Calculated properties

[r2SCAN+rVV10] Pm-3m CoGa(110) on F-43m GaN(110): shortest interfacial contact distance = 1.97 Å, interface dipole potential step ΔV = 0.139 eV
[r2SCAN+rVV10] calcium telluride (100)/silver molybdate (110) interface, coincidence cell 2: interface separation energy = 1.01 J m-2, shortest interfacial contact distance = 2.28 Å, interface dipole potential step ΔV = -1.12 eV